Formula, Symmetry, Theory, Result
Co8MnS8, Fm-3m, r2SCAN, dNN(Co–S) 2.15 Å; dNN(Mn–S) 2.48 Å
F6GaPbRb, P312, r2SCAN, dNN(Ga–F) 1.91 Å; dNN(Pb–F) 2.45 Å; dNN(Rb–F) 2.85 Å
C3Ga3Hf4Nb2, C2/c, r2SCAN, dNN(Nb–C) 2.18 Å; dNN(Hf–C) 2.25 Å; dNN(Nb–Ga) 2.84 Å
Ti2W, I4/mmm, r2SCAN, dNN(Ti–W) 2.71 Å
Br3InNa, R3, r2SCAN+rVV10, dNN(In–Br) 2.68 Å; dNN(Na–Br) 2.90 Å
Ga3Pd2Y, P6/mmm, r2SCAN, dNN(Pd–Ga) 2.62 Å; dNN(Y–Pd) 3.06 Å
Ca3Er2N6Pu, C2/m, r2SCAN, dNN(Pu–N) 2.15 Å; dNN(Er–N) 2.38 Å; dNN(Ca–N) 2.48 Å
Cs2KSb, P63/mmc, r2SCAN+rVV10, dNN(K–Sb) 3.57 Å; nearest-neighbour Cs–Cs distance 3.93 Å
Fe2MgNbO6, P1, r2SCAN+U, dNN(Nb–O) 1.90 Å; dNN(Fe–O) 1.93 Å; dNN(Mg–O) 2.04 Å
AsSc2Si, Cmcm, r2SCAN, nearest-neighbour Si–Si distance 2.48 Å; dNN(Sc–As) 2.61 Å
C13H13AgN2O2S, P-1, r2SCAN+rVV10, dNN(C–H) 1.08 Å; dNN(C–N) 1.34 Å; nearest-neighbour C–C distance 1.38 Å; dNN(O–S) 1.45 Å; dNN(Ag–N) 2.12 Å
ordered Ba0.5Sr0.5NbO3, P4/mmm, r2SCAN, dNN(Nb–O) 2.00 Å; dNN(Sr–O) 2.84 Å; dNN(Ba–O) 2.88 Å